First-principles data

Compound	Space group	Case	Functional	Total spin-up minus spin-down population of the B atoms [electrons]	Total spin-up minus spin-down population of the Mg atoms [electrons]	Total spin-up minus spin-down population of the N atoms [electrons]
BN	F-43m	Mg on B's site next to a vacancy of N, charge -1, spin 1/2, about Cs symmetry	DD-PBE0 on HSE06 geometries	0.78	0.08	0.14